Simulation summary

r2SCAN on r2SCAN+rVV10 geometries gives γ-InSe (R3m) with Cd on 6.25% of the In sites (1.1×10²¹ cm⁻³) (bulk layered crystal, periodic array of neutral dopants, site beside 3 Se and 1 In (in its layer's lower half, along z), at the undoped r2SCAN+rVV10 lattice, site symmetry 3m, no spin-orbit coupling) (remark: the same calculation in HSE06 missed its lab check; another form is close in energy, and other methods may prefer it; the mass is rough, as the band is strongly mixed) an optical effective mass of holes m*_opt of 0.701 m_e and an unscreened Drude plasma energy of 1.44 eV.
LAK on r2SCAN geometries predicts that GaP (F-43m) with Zn on 3.12% of the Ga sites (7.7×10²⁰ cm⁻³) (periodic array of neutral dopants, at the undoped r2SCAN lattice, no spin-orbit coupling) (remark: the same calculation in HSE06 missed its lab check) has an optical effective mass of holes m*_opt of 0.494 m_e and an unscreened Drude plasma energy of 1.47 eV.
HSE06 on r2SCAN geometries gives AlSb (F-43m) at 6.25% Mg occupancy of the Al site (1.1×10²¹ Mg atoms per cm³) (neutral dopants in a periodic supercell, lattice constants fixed at the undoped r2SCAN+rVV10 values, without SOC) (remark: this method missed its lab check) an optical effective mass of holes m*_opt of 0.457 m_e and an unscreened Drude plasma energy of 1.80 eV.
HSE06 on r2SCAN geometries gives beryllium-doped BP (F-43m) with a dopant concentration of 6.7×10²⁰ atoms/cm³ (1.56% of the boron replaced) (non-SOC calculation, ordered array of neutral impurities, host at its undoped r2SCAN lattice constants) (remark: this method missed its lab check) an optical effective mass of holes m*_opt of 0.409 m_e and an unscreened Drude plasma energy of 1.50 eV.
TASK on r2SCAN geometries gives Zn-doped InAlP2 (P-4m2, 6.25% of In sites substituted, 6.8×10²⁰ cm⁻³) (atomically ordered alloy, neutral dopants on a regular lattice, r2SCAN cell of the dopant-free crystal, SOC off) (remark: the same calculation in HSE06 missed its lab check) an optical effective mass of holes m*_opt of 0.656 m_e and an unscreened Drude plasma energy of 1.20 eV.